Relaxed structures from a DFT study of the etch step (*O)SiF3 + CHF3(g) → *OCHF2 + SiF4(g) (CHF3 breaking the last Si-O back bond; once the site has reacted with 1 HF) on α-quartz SiO2(0001) with 9.7 F per nm²

They can include metastable forms, forms that only their symmetry keeps from distorting, and reference structures, such as a clean host or a free molecule. Many lattices were held, and may come from another functional. Learned potentials proposed many of the starting structures, and made any amorphous part.

A slab (15 F, 15 H, 70 O and 35 Si atoms), relaxed in r2SCAN+rVV10 with the first 56 atoms held:
135
Lattice="12.8783 0 0 -6.4392 11.153 0 0 0 22.5" pbc="T T F"
O 4.898 0.035 6
H 0.004 0.703 6.009
O 0.299 1.628 6
H 8.283 2.296 6.009
O 8.578 3.221 6
H 3.683 3.89 6.009
O 3.978 4.815 6
H -0.916 5.483 6.009
O -0.621 6.408 6
H 7.363 7.076 6.009
O 7.658 8.001 6
H 2.764 8.669 6.009
O 3.058 9.595 6
H -1.836 10.263 6.009
H 6.634 0.006 6.192
H 2.035 1.599 6.192
H 10.314 3.192 6.192
H 5.714 4.786 6.192
H 1.115 6.379 6.192
H -3.484 7.972 6.192
H 4.794 9.565 6.192
O 7.541 0.274 6.441
O 2.942 1.867 6.441
O -1.658 3.46 6.441
O 6.621 5.053 6.441
O 2.022 6.647 6.441
O -2.578 8.24 6.441
O 5.701 9.833 6.441
Si 4.106 0.968 7.098
Si -0.493 2.562 7.098
Si 7.786 4.155 7.098
Si 3.187 5.748 7.098
Si -1.413 7.341 7.098
Si 6.866 8.935 7.098
Si 2.267 10.528 7.098
O 9.677 0.513 7.697
O 5.077 2.107 7.697
O 0.478 3.7 7.697
O 8.757 5.293 7.697
O 4.157 6.887 7.697
O -0.442 8.48 7.697
O -5.042 10.073 7.697
O -0.869 1.538 8.291
O 7.41 3.131 8.291
O 2.81 4.724 8.291
O -1.789 6.317 8.291
O 6.49 7.911 8.291
O 1.891 9.504 8.291
O -2.709 11.097 8.291
Si 10.744 0.739 8.89
Si 6.144 2.333 8.89
Si 1.545 3.926 8.89
Si -3.054 5.519 8.89
Si 5.225 7.113 8.89
Si 0.625 8.706 8.89
Si -3.974 10.299 8.89
O 6.633 0.919 9.492
O 2.051 2.524 9.512
O 10.323 4.11 9.494
O 5.729 5.704 9.49
O 1.126 7.296 9.49
O -3.464 8.893 9.491
O 4.794 10.475 9.482
O 10.051 1.576 10.089
O 5.45 3.172 10.084
O 0.847 4.765 10.085
O 9.123 6.367 10.083
O 4.49 7.936 10.068
O -0.078 9.539 10.086
O -4.678 11.142 10.074
Si 1.721 1.472 10.7
Si 9.997 3.072 10.689
Si 5.403 4.667 10.686
Si 0.805 6.259 10.687
Si -3.799 7.864 10.694
Si 4.428 9.431 10.663
Si -0.143 11.034 10.685
O 2.949 9.715 11.242
O 4.827 0.139 11.299
O 0.249 1.749 11.302
O 8.53 3.334 11.304
O 3.938 4.93 11.304
O -0.66 6.52 11.307
O 7.618 8.17 11.304
O 7.373 0.082 11.877
O 2.794 1.646 11.902
O -1.795 3.269 11.873
O 6.496 4.871 11.86
O 1.897 6.453 11.866
O -2.709 8.038 11.874
O 5.474 9.59 11.873
Si 4.135 0.983 12.494
Si -0.482 2.566 12.487
Si 7.806 4.173 12.482
Si 3.208 5.753 12.49
Si -1.395 7.346 12.488
Si 6.847 8.983 12.471
Si 2.259 10.528 12.457
O 9.695 0.503 13.046
O 5.123 2.16 13.014
O -5.099 10.197 12.982
O 0.495 3.692 13.106
O 8.794 5.307 13.069
O 4.186 6.884 13.094
O -0.408 8.478 13.085
O -0.865 1.547 13.685
O 7.431 3.184 13.702
O 2.823 4.742 13.689
O -1.766 6.344 13.7
O 6.503 7.976 13.69
O 1.92 9.518 13.67
O 3.88 0.019 13.754
H -5.411 10.678 13.759
Si 10.786 0.664 14.216
Si 6.204 2.287 14.205
Si 1.62 3.849 14.247
Si -2.985 5.459 14.237
Si 5.313 7.056 14.235
Si 0.722 8.613 14.224
F 6.754 0.867 14.611
F 5.902 5.649 14.629
F 1.29 7.201 14.624
F 4.936 10.416 14.639
F 2.189 2.435 14.656
F 10.446 4.046 14.66
F -2.857 8.936 15.009
Si -2.972 10.495 15.13
F 10.13 1.295 15.486
F 5.528 2.899 15.476
F 0.994 4.475 15.536
F 9.244 6.109 15.503
F 4.67 7.667 15.524
F 0.1 9.247 15.513
F -4.456 10.841 15.533
F -2.058 11 16.291

A slab (1 C, 14 F, 16 H, 70 O and 34 Si atoms), relaxed in r2SCAN+rVV10 with the first 56 atoms held:
135
Lattice="12.8783 0 0 -6.4392 11.153 0 0 0 22.5" pbc="T T F"
O 4.898 0.035 6
H 0.004 0.703 6.009
O 0.299 1.628 6
H 8.283 2.296 6.009
O 8.578 3.221 6
H 3.683 3.89 6.009
O 3.978 4.815 6
H -0.916 5.483 6.009
O -0.621 6.408 6
H 7.363 7.076 6.009
O 7.658 8.001 6
H 2.764 8.669 6.009
O 3.058 9.595 6
H -1.836 10.263 6.009
H 6.634 0.006 6.192
H 2.035 1.599 6.192
H 10.314 3.192 6.192
H 5.714 4.786 6.192
H 1.115 6.379 6.192
H -3.484 7.972 6.192
H 4.794 9.565 6.192
O 7.541 0.274 6.441
O 2.942 1.867 6.441
O -1.658 3.46 6.441
O 6.621 5.053 6.441
O 2.022 6.647 6.441
O -2.578 8.24 6.441
O 5.701 9.833 6.441
Si 4.106 0.968 7.098
Si -0.493 2.562 7.098
Si 7.786 4.155 7.098
Si 3.187 5.748 7.098
Si -1.413 7.341 7.098
Si 6.866 8.935 7.098
Si 2.267 10.528 7.098
O 9.677 0.513 7.697
O 5.077 2.107 7.697
O 0.478 3.7 7.697
O 8.757 5.293 7.697
O 4.157 6.887 7.697
O -0.442 8.48 7.697
O -5.042 10.073 7.697
O -0.869 1.538 8.291
O 7.41 3.131 8.291
O 2.81 4.724 8.291
O -1.789 6.317 8.291
O 6.49 7.911 8.291
O 1.891 9.504 8.291
O -2.709 11.097 8.291
Si 10.744 0.739 8.89
Si 6.144 2.333 8.89
Si 1.545 3.926 8.89
Si -3.054 5.519 8.89
Si 5.225 7.113 8.89
Si 0.625 8.706 8.89
Si -3.974 10.299 8.89
O 6.646 0.919 9.482
O 2.05 2.529 9.526
O 10.334 4.109 9.482
O 5.721 5.697 9.482
O 1.124 7.298 9.492
O -3.479 8.888 9.492
O 4.795 10.475 9.483
O 10.051 1.577 10.087
O 5.446 3.164 10.091
O 0.836 4.769 10.078
O 9.126 6.353 10.088
O 4.501 7.938 10.074
O -0.081 9.544 10.084
O -4.664 11.147 10.081
Si 1.722 1.475 10.714
Si 10 3.076 10.68
Si 5.39 4.665 10.68
Si 0.79 6.261 10.686
Si -3.825 7.85 10.686
Si 4.438 9.434 10.671
Si -0.125 11.04 10.68
O 4.849 0.176 11.292
O 0.251 1.748 11.317
O 8.527 3.35 11.272
O 3.923 4.927 11.297
O -0.679 6.539 11.296
O 7.581 8.11 11.281
O 2.958 9.709 11.252
O 7.386 0.086 11.872
O 2.805 1.647 11.913
O -1.799 3.271 11.87
O 6.479 4.865 11.857
O 1.878 6.448 11.867
O -2.744 8.05 11.879
O 5.49 9.606 11.875
Si 4.129 0.952 12.51
Si -0.492 2.564 12.498
Si 7.794 4.161 12.464
Si 3.195 5.752 12.485
Si -1.416 7.36 12.48
Si 6.85 8.963 12.46
Si 2.264 10.523 12.465
O -5.136 10.197 12.969
O 9.697 0.495 13.054
O 0.484 3.7 13.106
O 8.77 5.294 13.071
O 4.176 6.882 13.085
O -0.437 8.492 13.085
H -4.181 10.08 13.074
O 5.066 2.063 13.202
O 7.422 3.136 13.648
O -2.644 10.919 13.597
O -0.89 1.574 13.707
O 2.815 4.741 13.687
O -1.796 6.358 13.689
O 6.504 7.948 13.671
O 1.902 9.508 13.666
Si 10.783 0.661 14.232
Si 1.606 3.86 14.248
Si -3.015 5.478 14.237
Si 5.31 7.041 14.223
Si 0.693 8.623 14.227
Si 6.261 2.235 14.277
F 6.887 0.837 14.638
F 5.886 5.626 14.612
F 1.247 7.2 14.615
F 2.172 2.446 14.667
F 10.416 4.081 14.703
F 4.914 10.414 14.665
C -3.007 10.917 14.928
H 2.425 0.148 15.098
F -2.935 9.634 15.337
F 10.112 1.298 15.494
F 0.983 4.49 15.536
F 9.206 6.173 15.476
F 4.676 7.65 15.517
F 0.086 9.253 15.522
F 5.715 2.895 15.582
F 4.319 0.481 15.652

A slab (1 C, 14 F, 16 H, 70 O and 34 Si atoms), relaxed in r2SCAN+rVV10 with the first 56 atoms held:
135
Lattice="12.8783 0 0 -6.4392 11.153 0 0 0 22.5" pbc="T T F"
O 4.898 0.035 6
H 0.004 0.703 6.009
O 0.299 1.628 6
H 8.283 2.296 6.009
O 8.578 3.221 6
H 3.683 3.89 6.009
O 3.978 4.815 6
H -0.916 5.483 6.009
O -0.621 6.408 6
H 7.363 7.076 6.009
O 7.658 8.001 6
H 2.764 8.669 6.009
O 3.058 9.595 6
H -1.836 10.263 6.009
H 6.634 0.006 6.192
H 2.035 1.599 6.192
H 10.314 3.192 6.192
H 5.714 4.786 6.192
H 1.115 6.379 6.192
H -3.484 7.972 6.192
H 4.794 9.565 6.192
O 7.541 0.274 6.441
O 2.942 1.867 6.441
O -1.658 3.46 6.441
O 6.621 5.053 6.441
O 2.022 6.647 6.441
O -2.578 8.24 6.441
O 5.701 9.833 6.441
Si 4.106 0.968 7.098
Si -0.493 2.562 7.098
Si 7.786 4.155 7.098
Si 3.187 5.748 7.098
Si -1.413 7.341 7.098
Si 6.866 8.935 7.098
Si 2.267 10.528 7.098
O 9.677 0.513 7.697
O 5.077 2.107 7.697
O 0.478 3.7 7.697
O 8.757 5.293 7.697
O 4.157 6.887 7.697
O -0.442 8.48 7.697
O -5.042 10.073 7.697
O -0.869 1.538 8.291
O 7.41 3.131 8.291
O 2.81 4.724 8.291
O -1.789 6.317 8.291
O 6.49 7.911 8.291
O 1.891 9.504 8.291
O -2.709 11.097 8.291
Si 10.744 0.739 8.89
Si 6.144 2.333 8.89
Si 1.545 3.926 8.89
Si -3.054 5.519 8.89
Si 5.225 7.113 8.89
Si 0.625 8.706 8.89
Si -3.974 10.299 8.89
O 6.639 0.92 9.49
O 2.054 2.534 9.54
O 10.339 4.11 9.481
O 5.727 5.701 9.485
O 1.13 7.299 9.49
O -3.472 8.892 9.494
O 4.787 10.469 9.472
O 10.056 1.576 10.091
O 5.447 3.167 10.088
O 0.844 4.771 10.08
O 9.119 6.36 10.083
O 4.483 7.932 10.065
O -0.078 9.543 10.087
O -4.677 11.149 10.072
Si 1.725 1.469 10.723
Si 10.005 3.077 10.678
Si 5.394 4.666 10.68
Si 0.806 6.262 10.686
Si -3.824 7.859 10.689
Si 4.422 9.429 10.655
Si -0.137 11.039 10.686
O 2.942 9.71 11.237
O 4.841 0.164 11.306
O 0.253 1.757 11.321
O 8.529 3.353 11.263
O 3.929 4.931 11.297
O -0.663 6.527 11.298
O 7.582 8.145 11.279
O 7.376 0.088 11.881
O 2.798 1.617 11.933
O -1.801 3.279 11.873
O 6.482 4.863 11.859
O 1.895 6.461 11.867
O -2.734 8.029 11.875
O 5.469 9.596 11.858
Si 4.13 0.94 12.533
Si -0.488 2.579 12.497
Si 7.799 4.159 12.458
Si 3.21 5.759 12.486
Si -1.409 7.345 12.473
Si 6.848 9 12.452
Si 2.263 10.529 12.454
O -5.113 10.233 12.902
O 9.704 0.496 13.04
O 0.48 3.723 13.104
O 8.774 5.294 13.065
O 4.202 6.885 13.081
O -0.429 8.476 13.087
O 5.069 2.096 13.163
O 7.439 3.127 13.639
O -0.89 1.591 13.709
O 2.821 4.752 13.687
O -1.785 6.35 13.69
O 6.514 8.008 13.69
O 1.911 9.517 13.665
O -2.539 10.941 13.675
H -4.925 10.394 13.835
Si 10.784 0.671 14.222
Si 1.611 3.863 14.242
Si -3.021 5.49 14.236
Si 5.33 7.071 14.22
Si 0.714 8.611 14.212
Si 6.234 2.28 14.265
F 2.16 2.441 14.638
F 5.937 5.671 14.612
F 1.278 7.201 14.62
F 6.808 0.875 14.694
F 10.389 4.1 14.743
F 4.929 10.428 14.656
C -2.689 10.854 15.009
F -4.033 10.754 15.324
H -2.185 9.977 15.416
F 10.097 1.296 15.482
F 5.691 3.007 15.537
F 0.999 4.492 15.537
F 9.199 6.23 15.451
F 4.674 7.666 15.512
F 0.086 9.238 15.508
F 4.187 0.808 15.65

A slab (1 C, 14 F, 16 H, 70 O and 34 Si atoms), relaxed in r2SCAN+rVV10 with the first 56 atoms held:
135
Lattice="12.8783 0 0 -6.4392 11.153 0 0 0 22.5" pbc="T T F"
O 4.898 0.035 6
H 0.004 0.703 6.009
O 0.299 1.628 6
H 8.283 2.296 6.009
O 8.578 3.221 6
H 3.683 3.89 6.009
O 3.978 4.815 6
H -0.916 5.483 6.009
O -0.621 6.408 6
H 7.363 7.076 6.009
O 7.658 8.001 6
H 2.764 8.669 6.009
O 3.058 9.595 6
H -1.836 10.263 6.009
H 6.634 0.006 6.192
H 2.035 1.599 6.192
H 10.314 3.192 6.192
H 5.714 4.786 6.192
H 1.115 6.379 6.192
H -3.484 7.972 6.192
H 4.794 9.565 6.192
O 7.541 0.274 6.441
O 2.942 1.867 6.441
O -1.658 3.46 6.441
O 6.621 5.053 6.441
O 2.022 6.647 6.441
O -2.578 8.24 6.441
O 5.701 9.833 6.441
Si 4.106 0.968 7.098
Si -0.493 2.562 7.098
Si 7.786 4.155 7.098
Si 3.187 5.748 7.098
Si -1.413 7.341 7.098
Si 6.866 8.935 7.098
Si 2.267 10.528 7.098
O 9.677 0.513 7.697
O 5.077 2.107 7.697
O 0.478 3.7 7.697
O 8.757 5.293 7.697
O 4.157 6.887 7.697
O -0.442 8.48 7.697
O -5.042 10.073 7.697
O -0.869 1.538 8.291
O 7.41 3.131 8.291
O 2.81 4.724 8.291
O -1.789 6.317 8.291
O 6.49 7.911 8.291
O 1.891 9.504 8.291
O -2.709 11.097 8.291
Si 10.744 0.739 8.89
Si 6.144 2.333 8.89
Si 1.545 3.926 8.89
Si -3.054 5.519 8.89
Si 5.225 7.113 8.89
Si 0.625 8.706 8.89
Si -3.974 10.299 8.89
O 6.63 0.918 9.495
O 2.046 2.527 9.524
O 10.329 4.108 9.486
O 5.732 5.703 9.486
O 1.126 7.295 9.481
O -3.466 8.896 9.5
O 4.799 10.471 9.467
O 10.058 1.575 10.093
O 5.45 3.168 10.088
O 0.845 4.771 10.083
O 9.13 6.364 10.087
O 4.481 7.932 10.062
O -0.076 9.539 10.091
O -4.683 11.147 10.069
Si 4.429 9.43 10.649
Si 1.712 1.47 10.709
Si 10.006 3.075 10.685
Si 5.401 4.666 10.68
Si 0.811 6.265 10.685
Si -3.807 7.862 10.699
Si -0.138 11.034 10.691
O 2.948 9.728 11.215
O 4.836 0.144 11.315
O 0.243 1.753 11.313
O 8.533 3.339 11.287
O 3.936 4.926 11.297
O -0.644 6.543 11.322
O 7.595 8.138 11.287
O 1.917 6.471 11.846
O 7.377 0.087 11.883
O 2.792 1.64 11.908
O -1.795 3.282 11.875
O 6.487 4.859 11.862
O -2.714 8.036 11.882
O 5.474 9.586 11.855
Si 2.27 10.526 12.445
Si 4.116 0.955 12.509
Si -0.486 2.575 12.496
Si 7.803 4.162 12.47
Si 3.221 5.768 12.478
Si -1.395 7.355 12.501
Si 6.854 8.996 12.454
O -5.119 10.238 12.898
O 9.703 0.499 13.038
O 5.063 2.117 13.124
O 0.499 3.706 13.101
O 8.774 5.295 13.077
O 4.22 6.889 13.071
O -0.422 8.475 13.146
O 1.941 9.494 13.639
O -0.889 1.589 13.709
O 7.43 3.142 13.668
O 2.83 4.766 13.682
O -1.78 6.336 13.696
O 6.524 8.005 13.695
O -2.598 11.018 13.697
H -4.91 10.392 13.829
Si 10.786 0.666 14.219
Si 6.223 2.267 14.233
Si 1.621 3.882 14.24
Si -3.019 5.488 14.248
Si 5.337 7.071 14.22
Si 0.773 8.572 14.225
F 1.351 7.138 14.53
F 6.753 0.841 14.649
F 5.933 5.666 14.617
F 4.931 10.422 14.646
F 2.204 2.479 14.667
F 10.383 4.091 14.747
C -2.797 11.126 15.03
F -4.144 10.958 15.303
H 3.945 0.923 15.48
F 10.101 1.287 15.482
F 5.609 2.902 15.529
F 0.99 4.509 15.527
F 9.197 6.219 15.464
F 4.674 7.664 15.509
F 0.28 9.141 15.593
F -2.178 10.107 15.642

A slab (1 C, 14 F, 16 H, 70 O and 34 Si atoms), relaxed in r2SCAN+rVV10 with the first 56 atoms held:
135
Lattice="12.8783 0 0 -6.4392 11.153 0 0 0 22.5" pbc="T T F"
O 4.898 0.035 6
H 0.004 0.703 6.009
O 0.299 1.628 6
H 8.283 2.296 6.009
O 8.578 3.222 6
H 3.683 3.89 6.009
O 3.978 4.815 6
H -0.916 5.483 6.009
O -0.621 6.408 6
H 7.363 7.076 6.009
O 7.658 8.001 6
H 2.764 8.669 6.009
O 3.058 9.595 6
H -1.836 10.263 6.009
H 6.634 0.006 6.192
H 2.035 1.599 6.192
H 10.314 3.192 6.192
H 5.714 4.786 6.192
H 1.115 6.379 6.192
H -3.484 7.972 6.192
H 4.794 9.565 6.192
O 7.541 0.274 6.441
O 2.942 1.867 6.441
O -1.658 3.46 6.441
O 6.621 5.054 6.441
O 2.022 6.647 6.441
O -2.578 8.24 6.441
O 5.701 9.833 6.441
Si 4.106 0.968 7.098
Si -0.493 2.562 7.098
Si 7.786 4.155 7.098
Si 3.186 5.748 7.098
Si -1.413 7.342 7.098
Si 6.866 8.935 7.098
Si 2.267 10.528 7.098
O 9.677 0.514 7.697
O 5.077 2.107 7.697
O 0.478 3.7 7.697
O 8.757 5.293 7.697
O 4.157 6.887 7.697
O -0.442 8.48 7.697
O -5.042 10.073 7.697
O -0.869 1.538 8.291
O 7.41 3.131 8.291
O 2.81 4.724 8.291
O -1.789 6.317 8.291
O 6.49 7.911 8.291
O 1.891 9.504 8.291
O -2.709 11.097 8.291
Si 10.744 0.739 8.89
Si 6.144 2.333 8.89
Si 1.545 3.926 8.89
Si -3.054 5.519 8.89
Si 5.224 7.113 8.89
Si 0.625 8.706 8.89
Si -3.974 10.299 8.89
O 6.64 0.92 9.489
O 2.054 2.534 9.54
O 10.339 4.109 9.48
O 5.725 5.701 9.487
O 1.129 7.3 9.492
O -3.471 8.891 9.494
O 4.789 10.47 9.473
O 10.055 1.575 10.091
O 5.447 3.167 10.088
O 0.843 4.771 10.08
O 9.122 6.361 10.084
O 4.482 7.932 10.066
O -0.079 9.544 10.087
O -4.676 11.149 10.073
Si 1.724 1.47 10.723
Si 10.003 3.077 10.676
Si 5.393 4.665 10.682
Si 0.807 6.262 10.686
Si -3.821 7.859 10.69
Si 4.424 9.429 10.656
Si -0.135 11.041 10.687
O 2.945 9.712 11.239
O 4.843 0.17 11.307
O 0.25 1.756 11.319
O 8.527 3.354 11.26
O 3.928 4.925 11.301
O -0.662 6.525 11.3
O 7.584 8.144 11.281
O 7.379 0.09 11.881
O 2.795 1.619 11.936
O -1.804 3.279 11.871
O 6.481 4.864 11.861
O 1.897 6.46 11.867
O -2.73 8.031 11.875
O 5.473 9.596 11.858
Si 4.13 0.945 12.533
Si -0.489 2.581 12.494
Si 7.799 4.159 12.457
Si 3.209 5.755 12.489
Si -1.407 7.344 12.474
Si 6.85 8.999 12.455
Si 2.266 10.533 12.455
O -5.116 10.234 12.908
O 9.707 0.499 13.043
O 0.48 3.728 13.093
O 8.775 5.293 13.065
O 4.204 6.881 13.083
O -0.425 8.475 13.089
O 5.067 2.101 13.166
O 7.441 3.125 13.638
O -0.888 1.596 13.709
O 2.818 4.751 13.693
O -1.784 6.349 13.691
O 6.516 8.004 13.69
O 1.913 9.521 13.666
O -2.539 10.944 13.673
H -4.911 10.379 13.84
Si 10.788 0.675 14.223
Si 1.599 3.872 14.243
Si -3.019 5.486 14.235
Si 5.332 7.068 14.221
Si 0.721 8.609 14.211
Si 6.236 2.28 14.266
F 5.939 5.669 14.615
F 1.291 7.199 14.611
F 6.805 0.872 14.69
F 2.136 2.451 14.658
F 10.392 4.095 14.737
F 4.934 10.432 14.657
C -2.677 10.856 15.009
F -4.016 10.729 15.33
H -2.152 9.99 15.413
F 10.103 1.298 15.484
F 5.701 3.005 15.542
F 0.971 4.515 15.524
F 9.202 6.222 15.453
F 4.676 7.665 15.512
F 0.094 9.228 15.511
F 4.179 0.82 15.646
